At the r2SCAN meta-GGA level, an O atom (bonded to 3 In and 1 Zn; 3.66 Å from the defect) at an O vacancy holding two H (charge 0; as two H on metals; the missing O was bonded to 1 In and 2 Zn; nearest metals Zn at 2.0 Å, In at 2.1 Å, Zn at 2.3 Å, In at 3.4 Å and In at 3.4 Å) in amorphous In-Zn-O with In:Zn = 2:1 (remark: such values missed their lab check; a learned potential made the glass) shows a quadrupole coupling C_Q of ¹⁷O of 2.98 MHz and a field-gradient asymmetry η of 0.66. At the r2SCAN+rVV10 level, the reaction Al-O + HBr → Al-Br + H-O of one molecule with one Al-O bond in amorphous Al2SiO5 (at one 2.09 Å bond picked for a low transition state, with the attacked Al bonded to 5 O, and the leaving O to 1 Si and 2 Al at angles of 92° and 132° to the bond) (remark: this method missed its lab check on reaction energies; a learned potential made the glass; the search is unsure in glasses with a metal) shows a reaction energy (from the free gas and the empty glass, negative if favourable) of -0.31 eV. At the r2SCAN+rVV10 level, the ligand transfer F* + B(CH3)3 → CH3* + BF(CH3)2, which hands CH3 to a top Al atom (originally bonded to 4 F and 2 O) on amorphous-phase AlOF (1.39 nm² surface cell) (remark: one site of one small amorphous model; the starting site has a lower form) shows a zero-point correction to the activation barrier (from the adsorbed state) of -0.02 eV, a zero-point correction to the transition-state energy (relative to the separated reactants) of 0.00 eV, a zero-point correction to the adsorption energy before reaction of 0.01 eV and a zero-point correction to the reaction energy (from the separated reactants to the separated products) of 0.02 eV. At the ωB97M-V/SMD//B3LYP-D4 level, acetic acid-induced Ti–O scission in Ti(OH)₃-OTi(OH)₃ (a cluster mimicking TiO₂) in aqueous medium (3 additional explicit water molecules, 1 M etchant, pathway in which the metal first binds the incoming group) (remark: this method missed its lab check; no saddle was found, so a constrained structure stands in for it; includes the metal's uptake of water; the metal may hold too few waters; forms with a further bridge, which can be much lower, were left out) shows an electronic energy of the third transition state relative to the separated reactants (Ti-O breaks) of -66.7 kJ/mol. At the rev-vdW-DF2 level, the band of the O-H stretch of OH bonded to three Mo (one mode per cell) at the reacting site before the step OH* → O* + H* (earlier: OH is adsorbed alone) on bare Mo(110) (1.1 nm² cell) (remark: not checked against measurements) shows an infrared intensity (per cell, field normal to the surface) of 36 km/mol. At the r2SCAN meta-GGA level, an O atom (bonded to 3 In and 1 Zn; to 3 In without the defect; 2.49 Å from the defect) at an O vacancy with one H 2.7 Å away (charge -1; as H on metal; the missing O was bonded to 3 In; the metals nearest to the vacant site are Ga at 1.6 Å, In at 2.1 Å, In at 2.1 Å, In at 2.2 Å and In at 3.9 Å) in amorphous InGaZnO_x (In/Ga/Zn molar ratio 10/1/1) (remark: such values missed their lab check; a learned potential made the glass; it may ionize in a larger cell; metals trap two of the electrons, and in HSE06 such forms are almost never as stable as charge +1; the sign means little, as η is near 1) shows a quadrupole coupling C_Q of ¹⁷O of 2.15 MHz and a field-gradient asymmetry η of 0.93. According to ωB97M-V//ωB97X-D3(BJ), the gas-phase ion-pair formation e⁻ + YH(NEtMe)2 → YH(NEtMe)⁻ + NEtMe⁺ (rearranged) + e⁻ (remark: not checked against measurements) has a thermochemical threshold energy at 0 K of 8.18 eV. At the r2SCAN meta-GGA level, HfO₂:Lu (Pca2₁, 6.25% cation-site substitution, 1.56% of O sites vacant for charge balance) (film orientation (111), biaxial strain -2%, one Hf₃₀Lu₂O₆₃ SQS, switching path: uniform, via Pbcm, oxygen through the cation planes) (remark: the same calculation in r2SCAN+rVV10 missed its lab check; real films switch at far lower fields) shows an intrinsic coercive field from the path's steepest slope (forward) of 19.7 MV/cm and an intrinsic coercive field from the path's steepest slope (backward) of 19.6 MV/cm. According to r2SCAN on HSE06 geometries, the Ga_As–As_Ga complex in gallium monoarsenide (GaAs) (charge -1, spin 1/2, about C3v symmetry, nucleus: As with 3 Ga at 2.46 Å and 1 As at 2.52 Å, with the most spin, mean of 3 alike) (remark: this charge is never the stable one; the isotropic part lacks core polarization; in a test radical the isotropic part was over 25% off the all-electron value) has an isotropic ⁷⁵As hyperfine coupling a of 262 MHz and an axial ⁷⁵As hyperfine coupling b (A∥ = a + 2b) of 44.9 MHz. At the HSE06 (relaxed in HSE06) level, H interstitial in amorphous Al-Sn-Zn-O (Al:Sn:Zn = 1:2:4) (E_F − E_CBM = 0, Δμ = 0 with respect to ½H₂) (remark: a learned potential made the glass; not checked against measurements; some of its traps are shallow in r2SCAN, and may ionise in a larger cell) shows a standard deviation over sites of the formation energy (charge -1) of 0.40 eV. At the r2SCAN + a Boltzmann size-effect model level, CaAu₂ (Imma) ((001) single crystal, in-plane transport perpendicular to [100], fully diffuse surface scattering (p = 0)) (remark: not checked against measurements; its bulk resistivity comes from a calculation that missed its lab check) shows a thin-film resistivity at 295 K (5 nm thick) of 34.2 μΩ cm, a thin-film resistivity at 295 K (10 nm thick) of 26.3 μΩ cm and a thin-film resistivity at 295 K (20 nm thick) of 21.9 μΩ cm. At the r2SCAN-D4//ωB97X-D3(BJ) level, the reactant complex of the gas-phase ligand exchange Pt(CH3)3Cp + AlCl3 → Pt(CH3)3Cl + AlCpCl2 (singlet spin state) (remark: not checked against measurements) shows an enthalpy at 298 K relative to the separated reactants of -71.6 kJ/mol. At the HSE06 hybrid DFT level, near-interfacial oxygen vacancy in the HfO₂/GaN(0001) system (1.5 Å deep in a-HfO₂ on N-face GaN (0001̄), interface 2, 3 Hf neighbours) (remark: one site in one model; this method missed its lab check) shows an isotropic Hf-177 hyperfine coupling of the atom with the most spin (charge state +1) of 124.5 MHz. At the r2SCAN on HSE06 geometries level, the N_B defect in h-boron nitride (at the measured lattice, charge +1, spin 1/2, about D3h symmetry, nucleus: B with 3 N at 1.44 to 1.46 Å, 4.35 Å from the atom with the most spin, mean of 3 alike) shows a quadrupole coupling eQVzz/h of ¹¹B of 3.72 MHz and a net spin on the atom (in its Voronoi cell) of 0.002 electrons. According to a collision-limit estimate on r2SCAN-D4//PBE0-D3(BJ), the gas-phase reaction HfCpCl3 → HfCpCl2 + Cl (remark: not checked against measurements) has a log10 of an upper bound on the high-pressure rate constant in s⁻¹ (200 °C) of -37.0, a log10 of an upper bound on the high-pressure rate constant in s⁻¹ (300 °C) of -27.6 and a log10 of an upper bound on the high-pressure rate constant in s⁻¹ (400 °C) of -21.1. According to r2SCAN ΔSCF on r2SCAN+rVV10 geometries, an O atom (in C2H3O2; bonded to C, and to Sn of the surface; one of 2 alike) of reacted acetic acid (split into C2H3O2 (on Sn) and H (on O)) on clean rutile SnO₂(110) (adsorbed at an areal density of 0.78/nm²) (remark: its lab check passed, but had no case like this; other products may be lower) has a core-level O 1s binding energy (from the vacuum level of the adsorbate-free surface, calibrated to one measured line) of 538.60 eV, a core-level O 1s binding-energy shift (relative to the substrate's own line) of 1.66 eV, an initial-state part of the O 1s shift (relative to the substrate's own line) of 0.60 eV and a final-state (screening) part of the O 1s shift (relative to the substrate's own line) of 1.06 eV. According to ωB97X-D3(BJ), gaseous WCl5(OtBu)⁺ (doublet, cation of: (tert-butoxo)pentachlorotungsten) (remark: the ion is at best metastable) has a highest Hirshfeld spin population on one Cl atom of 0.54 and a Hirshfeld spin population on the tert-butoxo ligand of 0.00. According to r2SCAN on HSE06 geometries, Ca on Al's site next to Hf on Al's site in wurtzite AlN (P63mc) (charge +1, spin 1/2, about C1 symmetry, nucleus: Al with 4 N at 1.85 to 1.94 Å, 1.94 Å from the atom with the most spin) (remark: the isotropic part lacks core polarization) has an isotropic ²⁷Al hyperfine coupling a of -20.0 MHz and an axial ²⁷Al hyperfine coupling b (A∥ = a + 2b) of 0.66 MHz. According to r2SCAN meta-GGA, Nb on Zn's site in MgZn3Se4 (P-43m) (an ordered alloy) has a distance from the Nb atom to its nearest neighbour, Se (charge +3) of 2.43 Å, a displacement of the Nb atom from the lattice site (charge +3) of 0.02 Å, a distance from the Nb atom to its nearest neighbour, Se (charge +2) of 2.49 Å, a displacement of the Nb atom from the lattice site (charge +2) of 0.02 Å, a distance from the Nb atom to its nearest neighbour, Se (charge +1) of 2.56 Å and a displacement of the Nb atom from the lattice site (charge +1) of 0.01 Å. According to dielectric-dependent r2SCAN hybrid on r2SCAN geometries, Nb on Si's site at the threading edge (a-type) dislocation in SiC (P63mc) (4H polytype, Burgers vector 1/3⟨11-20⟩, line along [0001], glide plane (1-100), lowest core structure found, one defect per 10.1 Å of line) (remark: the same calculation in r2SCAN missed its lab check in Si; may not be converged with the cell's size; a better reconstructed core would probably bind less) has a binding energy to the dislocation (positive if they attract, Fermi level at mid-gap, charge 0 at the core and +1 in the bulk) of 3.80 eV. According to transition-state theory on r2SCAN+rVV10, the reaction SiH4 → SiH3* + H* (dissociative adsorption) on adsorbate-free Al(111) (1.10 nm² surface cell) (remark: this method missed its lab check on barriers; a barrierless path may exist; a higher saddle may lie on the way) has a log10 of the rate constant of crossing the barrier in s⁻¹ (from the adsorbed state, 300 °C) of 5.6. At the DD-PBE0 on HSE06 geometries level, the Ga_Zr–Ga_Zr complex in m-zirconium(IV) oxide (charge -1, spin 1/2, about C1 symmetry, nucleus: Zr with 7 O at 2.03 to 2.29 Å, 2.2 Å from the atom with the most spin) (remark: this charge is never the stable one; the isotropic part is numerically unsure by about 3 MHz; the isotropic part lacks core polarization) shows an isotropic ⁹¹Zr hyperfine coupling a of 2.31 MHz. At the binary-encounter-Bethe (BEB) theory on G0W0 levels//ωB97X-D3(BJ) level, gaseous Hf(NiPr2)(OMe)3 (name: (diisopropylamido)trimethoxohafnium) (remark: not checked against measurements) shows an electron-impact ionization rate coefficient (Maxwellian electrons, kT = 2 eV) of 1.1e-15 m³/s, an electron-impact ionization rate coefficient (Maxwellian electrons, kT = 3 eV) of 8.4e-15 m³/s, an electron-impact ionization rate coefficient (Maxwellian electrons, kT = 5 eV) of 5.3e-14 m³/s and an electron-impact ionization rate coefficient (Maxwellian electrons, kT = 10 eV) of 2.7e-13 m³/s. According to HSE06 hybrid DFT, Fe on Ga's site next to O on N's site in wurtzite GaN (P63mc) (charge +1, spin 5/2, about Cs symmetry, nucleus: Ga with 4 N at 1.94 to 1.96 Å, 3.17 Å from the atom with the most spin, mean of 2 alike) (remark: the isotropic part lacks core polarization) has a principal ⁶⁹Ga hyperfine value (smallest in size) of 3.74 MHz, a principal ⁶⁹Ga hyperfine value (middle in size) of 4.45 MHz and a principal ⁶⁹Ga hyperfine value (largest in size) of 7.22 MHz. At the GGA-PBEsol level, antipolar orthorhombic ZrO₂ (Pbca) with 6.25% of the cations replaced by V and 3.12% of the anions by N (fully relaxed, single Zr₃₀V₂O₆₂N₂ SQS) (remark: not checked against measurements) shows a calculated band gap (counting any defect levels) of 2.22 eV. At the r2SCAN meta-GGA level, H_i defect in amorphous In-Al oxide, cation ratio In:Al = 2:1 (q = -1, hydroxyl site: O coordinated by In (2.10 Å), In (2.39 Å), In (2.49 Å), next O 1.93 Å away from H) (remark: a learned potential made the glass; this method's wavenumbers just missed their lab check) shows a harmonic O-H stretch wavenumber of 3339 cm-1, a O-H bond length of 0.985 Å and a Bader charge of H of 0.59 e. At the HSE06 hybrid DFT level, the Au_Si defect in zinc-blende SiGe (F4̄3m) (alloy with ordered site occupancy, spin-only moment 0 μ_B at charge state -1, 1 μ_B at charge state -2) (remark: the spin is unsure; the same atoms are lower as another defect; such energies were too low in their lab check) shows a vertical photoionization energy (electron release from charge -2) of 0.22 eV, a vertical emission energy if radiative (hole capture at charge -2) of 0.87 eV and a vertical photoionization energy (hole release from charge -1) of 1.07 eV. At the r2SCAN+rVV10 on r2SCAN geometries level, amorphous InGaZnO₄ with one added Fe atom (total charge +3, sample mean over the set of cells) (remark: not checked against measurements; a learned potential made the glass) shows a barrier to migrate 10 Å from its lowest site of 2.58 eV. According to vdW-DF2, SiH(NMe2)3 adsorbed on bare TiN(111), ending in Ti (undissociated, 1.08 molecules/nm²) (remark: the same calculation in r2SCAN+rVV10 missed its lab check; at best metastable, as a reacted form is lower in r2SCAN+rVV10) has an adsorption energy (negative if bound) of -0.87 eV. At the r2SCAN meta-GGA level, interstitial O near the interface of nitrided SiO2 on Si(110) (9.4 Å into the Si from interface 2, bonded to 2 Si at charge 0, Fermi level at the VBM of Si, against O2 molecules) (remark: one site in one model; not checked against measurements) shows a formation energy (charge 0) of -2.90 eV. According to HSE06 at r2SCAN's lattice, the Oᵢ–Si_Y complex in cubic yttrium sesquioxide (charge +1, C1 symmetry, local vibrational mode: the 3rd highest of 5) (remark: its lab check passed, but had no case like this) has a harmonic wavenumber of 881 cm-1. According to r2SCAN on HSE06 geometries, N on O's site next to Si on Hf's site in HfZrO4 (Pc) (polar orthorhombic phase, Hf and Zr in alternate (001) planes, charge +2, spin 1/2, on the O site with 2 Hf and 2 Zr at a mean 2.19 Å, about C1 symmetry, nucleus: Zr with 6 O at 2.00 to 2.17 Å and 1 N at 2.39 Å, 2.39 Å from the atom with the most spin) has a quadrupole coupling eQVzz/h of ⁹¹Zr of 34.1 MHz and a net spin on the atom (in its Voronoi cell) of -0.005 electrons.